AlAs, Si_Al–V_As center, charge 0, atom: Si with 3 As at 2.46 Å, part of the defect
functional: PBEsol ΔSCF on r2SCAN geometries
remark: such values missed their lab check; one k-point can split like atoms by about 0.3 eV; the frozen core may make Si's shifts 10 to 20% too large
ΔE_B(Si 2p) relative to Si_Al (q = +1): -1.44 eV

a-HfO2 on a-SiO2, Si atom (bonded to 4 O at 1.61 to 1.66 Å; 3.8 Å from the defect's centre; 0.8 Å into the amorphous SiO2 from the interface) at interstitial O (charge 0; 1.8 Å into the amorphous HfO2 from the interface) in a stack
functional: PBEsol ΔSCF on HSE06 geometries
remark: atoms' shifts narrowly missed their lab check; one small model of the interface; includes a wider rearrangement of the stack; atoms move off their sites; the frozen core made Si's shifts 12% too large in test molecules
Si 2p binding energy shift relative to the average inside the defect-free amorphous SiO2: 0.16 eV
Si 2p initial-state shift with respect to the average binding energy in the interior of the amorphous SiO2 without the defect: 0.47 eV
total minus initial-state Si 2p BE shift, both measured from the mean line inside the amorphous SiO2 with the defect absent: -0.31 eV

cubic Y2O3 in Ia-3, Al on Y's site next to Si on Y's site, charge -1, on the Y site with 6 O at 2.28 Å and the Y site with 6 O at 2.25 to 2.33 Å, atom: Si with 3 O at 1.73 to 1.81 Å, part of the defect
functional: PBEsol ΔSCF on r2SCAN geometries
remark: such values missed their lab check; the frozen core may make Si's shifts 10 to 20% too large
ΔE_B(Si 2p) relative to Si_Y (q = +1): -2.09 eV

SiO2/Si(111) (model 2), Si atom (bonded to 1 O at 1.55 Å and 3 Si at 2.36 to 2.41 Å; 1.5 Å from the defect's centre; 0.7 Å into the Si from the interface) at an O dangling bond (backed by one Si) (charge -1; 0.8 Å into the amorphous SiO2 from the interface) in a stack
functional: HSE06 ΔSCF
remark: atoms' shifts narrowly missed their lab check; one small model of the interface; the frozen core made Si's shifts 12% too large in test molecules
Si 2p binding energy shift with respect to the same atom without the defect: -1.49 eV

SiO2/4H-SiC(11-20) stack, Si atom (bonded to 1 N at 1.76 Å, 1 O at 1.79 Å and 2 C at 1.80 to 1.82 Å; bonded to the added N; 0.9 Å into the 4H-SiC from the interface) at N on C's site with added H (charge +2; 0.5 Å into the 4H-SiC from the interface) in a stack
functional: r2SCAN ΔSCF on HSE06 geometries
remark: atoms' shifts narrowly missed their lab check; one small model of the interface; the frozen core made Si's shifts 12% too large in test molecules
Si 2p binding energy shift with respect to the same atom without the defect: 2.46 eV

HfO2 on SiO2/Si(001), Si atom (bonded to 1 O at 1.67 Å, 1 N at 1.71 Å and 2 Si at 2.30 to 2.32 Å; bonded to the added N; 0.7 Å into the Si from the Si/SiO2 interface at the channel's upper face) at a Si dangling bond (backed by two Si and one O) with added NH2 (charge 0; 0.2 Å into the amorphous SiO2 from the Si/SiO2 interface at the channel's upper face) in a stack
functional: HSE06 ΔSCF
remark: atoms' shifts narrowly missed their lab check; one small model of the interface; the frozen core made Si's shifts 12% too large in test molecules
Si 2p CLS vs. the average BE inside defect-free Si: 1.09 eV